Computed values

We ran PBEsol on HSE06 geometries on the V_{O}-V_{O} associate in baddeleyite (zirconia) (charge +1, spin 1/2, on the O site with 4 Zr at a mean 2.21 Å and the O site with 3 Zr at a mean 2.09 Å, about C1 symmetry, nucleus: Zr with 7 O at 2.06 to 2.27 Å, 3.41 Å from the atom with the most spin) (remark: hardly checked against measurements for such a metal; the orbital term is left out, and may be large; the isotropic part lacks core polarization) and found that its axial ⁹¹Zr hyperfine coupling b (A∥ = a + 2b) is -0.36 MHz.
When the V_{O}-V_{Hf} associate in ordered Hf₀.₅Zr₀.₅O₂ [Pc] (polar orthorhombic phase, Hf and Zr in alternate (001) planes, charge -3, spin 1/2, on the O site with 2 Hf and 1 Zr at a mean 2.11 Å, about C1 symmetry, nucleus: Zr with 7 O at 2.04 to 2.28 Å, 3.55 Å from the atom with the most spin) is calculated with PBEsol on HSE06 geometries (remark: hardly checked against measurements for such a metal; the orbital term is left out, and may be large; the isotropic part lacks core polarization), the axial ⁹¹Zr hyperfine coupling b (A∥ = a + 2b) is 0.81 MHz.